HSE06 run on FeMnCaSi2 (100) (I-4m2), 5.8 Å thick layer finished: density of electronic states g(E) within roughly 0.2 eV on either side of the Fermi level = 0.308 states/eV per atom, spin polarization around the Fermi energy = 3.38 %, maximum spin magnetic moment on a single atom = 3.798 Bohr magnetons
r²SCAN+SOC run on Y2Ir3PdGa4 (P-4m2) finished: density of electronic states g(E) within roughly 0.4 eV on either side of the Fermi level = 0.514 states/eV per atom
r²SCAN+rVV10+SOC run on Ni3PdLaB (P6/mmm) finished: density of electronic states g(E) within roughly 0.4 eV on either side of the Fermi level = 0.442 states/eV per atom
vdW-DF-cx run on CrW4V5 (P4/mmm) finished: computed energy band gap = 0.00 eV
HSE06 run on TiLa2MgO6 (C2/m), neutral interstitial oxygen, 30-atom host supercell finished: maximum host-atom displacement = 0.550 Å
PBEsol run on WNb2Si2 (100) (P4/mbm), 6.6 Å thick layer finished: surface energy σ = 2.64 J/m2
HSE06 run on GeSb2Te4 (R3m), substitutional thallium on the germanium site, 1-in-4 replacement finished: computed largest Eg near the Fermi energy = 0.304 eV, computed energy gap between occupied and unoccupied states = 0.000 eV
SG4 run on Nb5Ta7 (Cmmm), substitutional molybdenum on the niobium site (site 3 of 3), 1-in-10 replacement finished: density of electronic states g(E) within roughly 0.4 eV on either side of the Fermi level = 1.339 states/eV per atom
r2SCAN run on AlInSr3Si2 (010) (Imm2), 9.5 Å thick layer finished: average nearest-neighbor distance = 2.850 Å, film thickness (nucleus to nucleus) = 7.691 Å, minimum interatomic distance = 2.479 Å
r2SCAN run on Ni3Fe (P63/mmc), (0001) surface, 6.0 Å film finished: net spin moment = 1.33 μB per atom
vdW-DF2 run on MnCuIn2S4 (I-42m) finished: density of electronic states g(E) within roughly 0.4 eV on either side of the Fermi level = 0.356 states/eV per atom, spin polarization around the Fermi energy = -54.18 %, maximum spin magnetic moment on a single atom = 4.209 Bohr magnetons
PBEsol+DMFT run on 15R-SiC (R3m), substitutional molybdenum on the silicon site (site 5 of 5), doped with 20% molybdenum finished: largest lasting magnetic moment of any d shell in the paramagnetic regime = 0.120 Bohr magnetons, max. instantaneous d moment = 1.743 Bohr magnetons